PBEsol predicts that CoNiGe2Si2 (R3m) has a volume of 14 Å³ per atom.

PBEsol predicts that a film with its surfaces parallel to the (100) planes of ThAgPO (~8 Å thick, indexed on the ordered crystal's axes, outermost Th replaced by Hf) has a mean distance to the nearest neighbour of 2.320 Å, a height between the outermost atoms of 5.947 Å and a distance from a replaced site to the nearest atom of the rest of the film of 1.916 Å.

PBE+D3(BJ) gives a 2D form of NbWS4 (Cm) (2L) a work function of 5.9 eV.

LDA predicts that a Zn dopant on an Al site (site 2 of 2) in In3Al2PAs4 (Cm) (1 out of 6) (remark: doubtful: it includes the strain energy of another functional's geometry) has a substitution energy of 1.1 eV.

PBE gives Mg3MnTe4 (P-4m2) a largest spin moment on one atom of 4.166 μB.

PBE gives a (101)-oriented NiIn2 surface (I4/mcm) (8.4 Å thick layer) (remark: doubtful) a density of states within about 0.2 eV of the Fermi level of 0.556 states/eV per atom.

LAK gives a Ga dopant on a Ge site (next to 6 Ge, 2 Ti and 4 W) in WTiGe2 (Pmm2) (25% Ga doping) a density of states within about 0.4 eV of the Fermi level of 0.428 states/eV per atom.

r2SCAN predicts that the neutral Cl self-interstitial in LaBi2O4Cl (P4/mmm) (32-atom host supercell) (remark: doubtful) has a net spin moment of the cell of 0.326 μB and a largest spin moment on one atom of 0.044 μB.

PBEsol gives a (100)-oriented γ-Nb4N3 surface (10.9 Å thick layer) a work function of 3.3 eV.

PBE predicts that a (110)-oriented MgHg2 surface (I4/mmm) (13.8 Å thick layer) has a surface energy of 0.3 J/m².

PBE predicts that a (100)-oriented TaWN2 surface (Imm2) (4.4 Å thick layer) has a surface energy of 2.5 J/m².

r2SCAN predicts that Bi substituting for Se (next to 1 Mo and 2 W) in a sheet of WMoS2Se2 (1 in 12) has a lattice constant a of 3.241 Å, a lattice constant b of 5.645 Å, a height between the outermost atoms of 3.722 Å, a mean distance from the doped site to its 3 nearest neighbours of 2.886 Å and a change in area per atom of 0.066 %.

PBEsol+D3(BJ) predicts that a (100)-oriented Ga3PAs2 surface (Pmn21) (5.9 Å thick layer) has an ionization energy of 5.1 eV.

PET-OMat-S (machine-learned potential) gives a (11-20)-oriented delta′-niobium mononitride surface (8.9 Å thick layer) a surface energy of 2.3 J/m².

PET-OMat-S (machine-learned potential) predicts that the neutral O vacancy in bixbyite lanthanum(III) oxide (40-atom supercell, La-rich conditions) has a formation energy of 0.2 eV.

PBE gives a Bi dopant on a Sn site in La3Sn (Pm-3m) (1 out of 8) a substitution energy of -0.1 eV.